Computed values

niobium-doped In$_{2}$O$_{3}$ (Ia-3) containing 9.5×10²⁰ cm⁻³ of substitutional Nb_In (3.12% of that sublattice), dopants: neutral and periodic, site neighbors: 6 O, lattice: undoped r2SCAN, site symmetry: 2, SOC: off / LAK on r2SCAN geometries (remark: not checked against measurements; another form is close in energy, and other methods may prefer it) / mean energy of the lowest Nb d level in the conduction band (above the valence band edge) 3.76 eV / bottom of the lowest Nb d level in the conduction band (above the valence band edge) 3.54 eV / top of the lowest Nb d level in the conduction band (above the valence band edge) 4.16 eV / filling of the lowest Nb d level in the conduction band 1 % / share on Nb of the lowest Nb d level in the conduction band 61 %